First-principles data

Q: What does MACE-MPA-0 (machine-learned potential) give for Ba2AgSb in Fm-3m (-1% biaxial strain in the (110) plane)?
A: The volume is 37 Å³/atom.